Task: estimate the DFT (r2SCAN) result for P diffusion along the coincidence interface of Mo(110) with Ti-terminated TiN(111) (lattices matched 14:13 by surface cells, in-plane rotation 0.8°, TiN lattice strained to fit by 0.2% and -2.7%) (remark: this method missed its lab check; an idealized interface).
Answer: migration barrier of the pair of substitutional P and a vacancy on Mo sites (along [-111]) 1.45 eV, migration barrier of the pair of substitutional P and a vacancy on Mo sites (along [1-12]) 1.45 eV, migration barrier of the P interstitial or interstitialcy (along [-111]) 2.60 eV and migration barrier of the P interstitial or interstitialcy (along [1-12]) 2.60 eV